crystal  symmetry  method  remark  volume per atom [Å^3/atom]
AlGa<sub>4</sub>Rh  I4/mcm  r2SCAN  -  16
AlGa<sub>2</sub>B<sub>2</sub>P<sub>5</sub>  Cm  PET-OMAD-S+D3(BJ) (machine-learned potential)  -  16
AlGaP2Te4Se4  P1  WC  doubtful: it relaxed to a cell whose proportions differ from the given one's by over 8%  29
Sr4Cu4BiSb3  Imm2  r2SCAN  -  26
Th4PNAs2O2  Pm  PBEsol  -  21
PdPtNi4B2  Amm2  r²SCAN+rVV10  -  10
CrBa<sub>2</sub>O<sub>3</sub>F  P4/nmm  r2SCAN  -  16
HfBa<sub>2</sub>S<sub>2</sub>Se<sub>2</sub>  I4/mmm  HSE06  -  29